Computed values

Crystal, System, Theory, Remark, NQCC C_Q for ¹⁷O [MHz]
amorphous InGaZnO4 of low density (4.75 g/cm³), "O atom (bonded to 1 In, 1 Ga and 1 Zn at 1.91 to 2.05 Å), defect-free, quenched sample 7", LAK on r2SCAN geometries, such values missed their lab check; a learned potential made the glass, 4.67